Computed values

Sn2Cr (Fddd) by AM05 (remark: not the ground state) -> near-Fermi-level density of states (DOS, window half-width ≈ 0.4 eV) 0.882 states/eV per atom, spin polarization around the Fermi energy 30.20 %, highest spin magnetic moment among all atomic sites 2.872 Bohr magnetons
K2TaRuO6 (Fm-3m), Mo substituting for Ta, 1 in 4 by DFT (PBEsol) (remark: not the ground state; doubtful) -> near-Fermi-level density of states (DOS, window half-width ≈ 0.4 eV) 0.379 states/eV per atom, spin polarization around the Fermi energy 8.33 %, total spin magnetic moment of the cell 6.138 Bohr magnetons, highest spin magnetic moment among all atomic sites 1.016 Bohr magnetons
In5Rh6La (Cmmm), neutral Rh-site vacancy (14-fold site), 36-atom cell by HSE06 hybrid DFT -> near-Fermi-level density of states (DOS, window half-width ≈ 0.4 eV) 0.297 states/eV per atom
Ti4Zr2C5 (R-3m), neutral Ti vacancy (site 1 of 2), 33-atom cell by r2SCAN meta-GGA -> near-Fermi-level density of states (DOS, window half-width ≈ 0.4 eV) 0.418 states/eV per atom
WAl3 (Pmm2) by HSE06 hybrid DFT -> near-Fermi-level density of states (DOS, window half-width ≈ 0.4 eV) 0.251 states/eV per atom
B2 TiRu (Pm-3m), Sc substituting for Ru, 25% Sc by WC+SOC -> near-Fermi-level density of states (DOS, window half-width ≈ 0.4 eV) 0.964 states/eV per atom
Ga4Zn3Ba (P4/mmm), Pb at the Ga position, 1 in 16 by DFT-LDA -> near-Fermi-level density of states (DOS, window half-width ≈ 0.4 eV) 0.367 states/eV per atom
PdCoCaGe2 (I-4m2), neutral Pd antisite on the Co site, 25-atom cell by HSE06 hybrid DFT -> near-Fermi-level density of states (DOS, window half-width ≈ 0.4 eV) 0.327 states/eV per atom, spin polarization around the Fermi energy 7.12 %, total spin magnetic moment of the cell 6.87 Bohr magnetons, highest spin magnetic moment among all atomic sites 1.848 Bohr magnetons